[HSE06 ΔSCF on r2SCAN+rVV10 geometries] hydroxylated α-Al2O3(0001), with 15.3 bridging OH per nm², surface O atom (bonded to H and 2 Al, and to Al of the adsorbate; donating 2 H bonds to O; 0.2 Å above the adsorbate-free surface's top heavy atom) beside reacted AlMe (turned into CH4Al (with H from the slab, on O)), coverage 0.73 per nm² (remark: its lab check passed, but had no case like this; other products may be lower): O 1s core ionization energy (relative to the vacuum level of the surface with no adsorbate, calibrated using one experimental peak) = 536.59 eV, O 1s binding energy shift relative to the substrate peak = 2.44 eV
[HSE06 ΔSCF on r2SCAN+rVV10 geometries] monoclinic HfO2(-111) hydroxylated to 2.3 bridged and 2.3 terminal OH groups/nm², O atom (bonded to H and O, and to Hf of the surface; donating an H bond to O) of intact adsorbed H2O2, 0.76 nm⁻² coverage (remark: its lab check passed, but had no case like this; less sure, as electrons probably drifted into a level that the hole pulls down): O 1s core ionization energy (relative to the vacuum level of the surface with no adsorbate, calibrated using one experimental peak) = 538.83 eV, O 1s binding energy shift relative to the substrate peak = 3.64 eV
[HSE06 ΔSCF on r2SCAN+rVV10 geometries] fluorinated rutile TiO2(110), with 5.2 terminal F and 5.2 bridging F per nm² (remark: its lab check passed, but had no case like this; one of several forms of this termination; the surface is metastable, as it has a lower form): E_B(O 1s) (interior site ~5 Å deep, E_vac = 0, calibrated to one experimental line) = 537.23 eV
[r2SCAN ΔSCF on r2SCAN+rVV10 geometries] amorphous InGaZnO4 with 6.9 OH per nm², surface O atom (bonded to Ga and In, and to Mo of the adsorbate; 2.0 Å below the adsorbate-free surface's top heavy atom) beside intact adsorbed MoO2Cl2, coverage 0.86 per nm² (remark: its lab check passed, but had no case like this; one small patch, and a learned potential made the glass; the surface is metastable, as it has a lower form; partly dissociated, with a bond stretched by over 18%; at best metastable, as a reacted form is lower; a bond of the surface opens): O 1s core ionization energy (relative to the vacuum level of the surface with no adsorbate, calibrated using one experimental peak) = 535.39 eV, O 1s binding energy shift relative to the substrate peak = 0.84 eV, initial-state O 1s chemical shift referenced to the substrate signal = 0.91 eV, final-state contribution to the O 1s core-level shift relative to the substrate peak = -0.07 eV
[PBEsol ΔSCF on r2SCAN+rVV10 geometries] α-cristobalite SiO2(101) slab with single (Q3) silanols at a coverage of 4.9 nm⁻², O atom (in Cl3HfOZn; bonded to Zn and Hf) of the adsorbed product of the step Zn-O-H* + HfCl4 → Zn-O-HfCl3* + HCl (earlier: ZnMe2 binds at O-H and loses Me as CH4, then H2O replaces the grafted group's Me with OH, releasing CH4), 0.61 nm⁻² coverage (remark: its lab check passed, but had no case like this; the product may have lower forms): O 1s core ionization energy (relative to the vacuum level of the surface with no adsorbate, calibrated using one experimental peak) = 536.60 eV, O 1s binding energy shift relative to the substrate peak = -1.34 eV
[HSE06 ΔSCF on r2SCAN+rVV10 geometries] clean β-Ga2O3(010) slab, surface O atom (bonded to 4 Ga; 1.6 Å below the adsorbate-free surface's top heavy atom) beside reacted EtSH (split into C2H5S (on Ga) and H (on O)), 0.73 nm⁻² coverage (remark: its lab check passed, but had no case like this; the surface is metastable, as it has a lower form; other products may be lower): O 1s core ionization energy (relative to the vacuum level of the surface with no adsorbate, calibrated using one experimental peak) = 536.80 eV, O 1s binding energy shift relative to the substrate peak = 0.51 eV
[PBEsol ΔSCF on r2SCAN+rVV10 geometries] Mo(110), with half a layer of O in threefold hollows (2×1), surface O atom (bonded to 3 Mo, and to Ti of the adsorbate; 0.2 Å above the adsorbate-free surface's top heavy atom; one of 2 alike) beside the adsorbed product of the step TiCl4 → TiCl3* + Cl*, coverage 0.89 per nm² (remark: its lab check passed, but had no case like this; the product may have lower forms): O 1s core-level binding energy relative to E_F (calibrated against one experimental peak) = 531.16 eV
[r2SCAN ΔSCF on r2SCAN+rVV10 geometries] H-terminated Si(110) (one H per top-layer Si atom), O atom (in C5H9O2; bonded to H and C; donating an H bond to O) of reacted acetylacetone (enol) (turned into C5H9O2 (with H from the slab, on Si)), 0.80 nm⁻² coverage (remark: other products may be lower): O 1s core ionization energy (relative to the vacuum level of the surface with no adsorbate, calibrated using one experimental peak) = 537.77 eV
[HSE06 ΔSCF on r2SCAN+rVV10 geometries] hydroxylated wurtzite ZnO(0001) (5.6 bridging OH/nm²), surface O atom (bonded to H and 2 Zn; accepting an H bond from O; 0.2 Å above the adsorbate-free surface's top heavy atom; one of 2 alike) beside reacted InMe3 (split into C2H6In (on O) and CH3 (on Zn)), 0.92 nm⁻² coverage (remark: its lab check passed, but had no case like this; the slab has an unscreened polarization field; the slab's own field lowers the top's lines by roughly 0.2 eV against the substrate's; other products may be lower): O 1s core ionization energy (relative to the vacuum level of the surface with no adsorbate, calibrated using one experimental peak) = 534.44 eV, O 1s binding energy shift relative to the substrate peak = 1.32 eV
[HSE06 ΔSCF on r2SCAN+rVV10 geometries] OH-terminated m-ZrO2(-111) (4.5 bridging OH nm⁻²), surface O atom (bonded to 3 Zr, and to Ru of the adsorbate; 1.0 Å below the adsorbate-free surface's top heavy atom) beside intact adsorbed RuO4, 0.75 nm⁻² coverage (remark: its lab check passed, but had no case like this; a bond of the surface opens): O 1s core ionization energy (relative to the vacuum level of the surface with no adsorbate, calibrated using one experimental peak) = 534.71 eV, O 1s binding energy shift relative to the substrate peak = 0.08 eV
[PBEsol ΔSCF on r2SCAN+rVV10 geometries] Ru(0001), with a full layer of H in fcc hollows, O atom (bonded to O, and to 2 Ru of the surface) of intact adsorbed O2, coverage 0.99 per nm² (remark: at best metastable, as a reacted form is lower; a bond of the surface opens): O 1s core-level binding energy relative to E_F (calibrated against one experimental peak) = 531.63 eV
[PBEsol ΔSCF on r2SCAN+rVV10 geometries] Ir(111) with one fcc-bound O atom per four top-layer Ir atoms (2×2 periodicity), surface O atom (bonded to 3 Ir, and to Hf of the adsorbate; 0.1 Å above the adsorbate-free surface's top heavy atom) beside intact adsorbed Hf(NMe2)4, 0.98 nm⁻² coverage (remark: its lab check passed, but had no case like this): O 1s core-level binding energy relative to E_F (calibrated against one experimental peak) = 530.75 eV
[RPBE ΔSCF on r2SCAN+rVV10 geometries] bare RuAl(110), O atom (bonded to C and Si, and to Al of the surface; one of 2 alike) of intact adsorbed Si(OEt)4, coverage 1.00 per nm² (remark: its lab check passed, but had no case like this; at best metastable, as a reacted form is lower): O 1s core-level binding energy relative to E_F (calibrated against one experimental peak) = 531.47 eV
[HSE06 ΔSCF on r2SCAN+rVV10 geometries] hydroxylated MgO(111), with 13.1 bridging OH per nm², surface O atom (bonded to H and 3 Mg, and to Mg of the adsorbate; 0.1 Å above the adsorbate-free surface's top heavy atom; one of 2 alike) beside the adsorbed product of the step O-Mg(C5H5)* + H2O → O-Mg(OH)* + CpH (earlier: MgCp2 binds at O-H and loses Cp as CpH), coverage 1.09 per nm² (remark: its lab check passed, but had no case like this; the product may have lower forms): O 1s core ionization energy (relative to the vacuum level of the surface with no adsorbate, calibrated using one experimental peak) = 534.66 eV, O 1s binding energy shift relative to the substrate peak = 2.57 eV
[PBEsol ΔSCF on r2SCAN+rVV10 geometries] bare TiN(100), O atom (bonded to C, and to Ti of the surface; accepting an H bond from O) of intact adsorbed hexafluoroacetylacetone (enol), coverage 0.86 per nm² (remark: its lab check passed, but had no case like this; at best metastable, as a reacted form is lower): O 1s core-level binding energy relative to E_F (calibrated against one experimental peak) = 531.55 eV